Simulation summary

Sr4Te3Se5 [P1] / GGA-PBEsol / Hill shear modulus: 14.21 GPa / VRH-averaged elastic modulus E: 37.75 GPa / Γ-point frequency of the computational cell's topmost phonon branch: 204.8 1/cm / mixing energy relative to SrSe2 and SrTe2 in the C2/c structure: 17.09 meV atom⁻¹ / Poisson's ratio from the Hill-averaged bulk and shear moduli: 0.328 / longitudinal sound speed in the polycrystalline material: 3.304 km s⁻¹
BaAg2SnS3Se [P1] / MACE-MPA-0 (machine-learned potential) / Hill shear modulus: 14.04 GPa / VRH-averaged elastic modulus E: 36.55 GPa / Poisson's ratio from the Hill-averaged bulk and shear moduli: 0.301 / longitudinal sound speed in the polycrystalline material: 3.134 km s⁻¹ / isotropic aggregate VS: 1.672 km s⁻¹ / elastic-constant Debye temperature TD: 186.0 K
Sc3Cu3SeS5 [No. 157] / MACE-MPA-0 (machine-learned potential) / Hill shear modulus: 33.49 GPa / VRH-averaged elastic modulus E: 88.13 GPa / Γ-point frequency of the computational cell's topmost phonon branch: 348.2 1/cm / mixing energy relative to ScCuSe2 and ScCuS2 in the P3m1 structure: 4.694 meV atom⁻¹ / Poisson's ratio from the Hill-averaged bulk and shear moduli: 0.316 / longitudinal sound speed in the polycrystalline material: 5.484 km s⁻¹
TiPd8 [I4/mmm] / MACE-MPA-0 (machine-learned potential) / Hill shear modulus: 58.08 GPa / VRH-averaged elastic modulus E: 155.8 GPa / stiffness matrix element C11: 255.9 GPa / stiffness matrix element C12: 91.53 GPa / stiffness matrix element C13: 144.0 GPa / stiffness matrix element C33: 200.2 GPa